C$_2$H$_5$/MoSi$_2$(110) (tetragonal phase, Mo/Si-terminated) was studied in rev-vdW-DF2, where its d(C_ads–Si_surf), shortest equals 1.94 angstrom, its longest carbon-hydrogen bond length in the adsorbate equals 1.13 angstrom and its d_C–C of the adsorbed species equals 1.53 angstrom.
Within rev-vdW-DF2, SiC adsorbed on Si-terminated NbSi2(10-12) is found to have a d(C_ads–Si_surf), shortest of 1.87 angstrom, a d(C_ads–Nb_surf), shortest of 2.30 angstrom, a shortest bond from adsorbate Si to surface Si of 2.44 angstrom, a d(Si_ads–Nb_surf), shortest of 2.61 angstrom and a d(C–Si) in the adsorbate of 1.86 angstrom.
Within rev-vdW-DF2, CCCCC adsorbed on Si-terminated C54-TiSi2(111) is found to have a d(C_ads–Si_surf), shortest of 1.87 angstrom, a d(C_ads–Ti_surf), shortest of 2.15 angstrom and a d$_{max}$(C-C) within the adsorbate of 1.47 angstrom.
Within rev-vdW-DF2, CH$_3$C(CH$_2$)CH$_2$* on Si-terminated t-WSi$_2$(112) is found to have a d(C_ads–Si_surf), shortest of 1.95 angstrom and a d$_{max}$(C-C) within the adsorbate of 1.55 angstrom.
adsorbed C2 on the Si-terminated (011) facet of PtSi (axes chosen so that b < a < c) was studied in rev-vdW-DF2, where its d(C_ads–Si_surf), shortest equals 1.87 angstrom and its d_C–C of the adsorbed species equals 1.26 angstrom.
Within rev-vdW-DF2, Cp adsorbed on Ni/Si-terminated NiSi(111) precovered with 13.0 Si per nm² (1.16 nm² cell) is found to have a d(C_ads–Si_surf), shortest of 1.93 angstrom and a d$_{max}$(C-C) within the adsorbate of 1.56 angstrom.
Within rev-vdW-DF2, CHCHCHC adsorbed on Si-terminated CoSi2(111) is found to have a d(C_ads–Si_surf), shortest of 1.84 angstrom, a d(C_ads–Co_surf), shortest of 1.88 angstrom, a d$_{max}$(C-C) within the adsorbate of 1.40 angstrom and a longest carbon-hydrogen bond length in the adsorbate of 1.10 angstrom.
EtCpH adsorbed on Si-terminated NiSi2(111) (EtCpH: 1-ethylcyclopentadiene) was studied in rev-vdW-DF2, where its d(C_ads–Si_surf), shortest equals 2.01 angstrom and its d$_{max}$(C-C) within the adsorbate equals 1.55 angstrom.
cyclic CH(SiH$_3$)CHCHCHCH adsorbed on Si-terminated TaSi$_2$(10$\bar{1}$2) was studied in rev-vdW-DF2 (remark: an adsorbed state has a lower form, perhaps behind a barrier; some starts fell apart, so it may be short-lived), where its d(C_ads–Si_surf), shortest equals 1.93 angstrom, its d(C_ads–Ta_surf), shortest equals 2.54 angstrom, its d(Si–H) in the adsorbate equals 1.49 angstrom, its d(Si–C) in the adsorbate equals 1.89 angstrom and its d$_{max}$(C-C) within the adsorbate equals 1.56 angstrom.
Within rev-vdW-DF2, CH$_3$NCH$_2$CHN(CH$_2$)CH$_3$/CoSi(100) with mixed Co/Si termination is found to have a d(C_ads–Si_surf), shortest of 1.95 angstrom, a d(N_ads–Co_surf), shortest of 2.01 angstrom, a d(C_ads–Co_surf), shortest of 1.98 angstrom, a d(N_ads–Si_surf), shortest of 1.84 angstrom, a longest carbon-nitrogen bond length in the adsorbate of 1.50 angstrom and a d_C–C of the adsorbed species of 1.52 angstrom.
Within rev-vdW-DF2, CH2C adsorbed on Si-terminated ZrSi2(021) (axes c < a < b) is found to have a d(C_ads–Si_surf), shortest of 1.84 angstrom, a d(C_ads–Zr_surf), shortest of 2.32 angstrom, a d_C–C of the adsorbed species of 1.38 angstrom and a d(C–H) in the adsorbate of 1.10 angstrom.
CHCCHCHCHC adsorption on Ru/Si-terminated CsCl-type RuSi(110) was studied in rev-vdW-DF2, where its d(C_ads–Si_surf), shortest equals 1.82 angstrom, its d(C_ads–Ru_surf), shortest equals 2.06 angstrom and its d$_{max}$(C-C) within the adsorbate equals 1.44 angstrom.
Within rev-vdW-DF2, adsorbed CHCCCH on the Si-terminated (011) facet of IrSi (axes chosen so that b < a < c) is found to have a d(C_ads–Si_surf), shortest of 1.85 angstrom, a d(C_ads–Ir_surf), shortest of 2.09 angstrom, a longest carbon-hydrogen bond length in the adsorbate of 1.10 angstrom and a d$_{max}$(C-C) within the adsorbate of 1.39 angstrom.
Within rev-vdW-DF2, CH$_2$C on Si-terminated Mo$_3$Si(110) is found to have a d(C_ads–Si_surf), shortest of 1.86 angstrom, a d(C_ads–Mo_surf), shortest of 2.14 angstrom, a d_C–C of the adsorbed species of 1.40 angstrom and a longest carbon-hydrogen bond length in the adsorbate of 1.10 angstrom.